## amorphous InGaZnO4 with a low mass density of 4.75 g cm⁻³, Ga atom (bonded to 4 O; 3.39 Å from the defect) at an O vacancy holding one H (charge +1; as H on metal; the missing O was bonded to 1 In and 2 Ga; nearest metals In at 2.0 Å, Ga at 2.7 Å, Ga at 2.9 Å, Zn at 3.2 Å and Zn at 3.3 Å)
HSE06 on r2SCAN geometries results
remark: such values missed their lab check; a learned potential made the glass; includes a lasting rearrangement of the glass
gallium-71 quadrupolar coupling C_Q: -15.1 MHz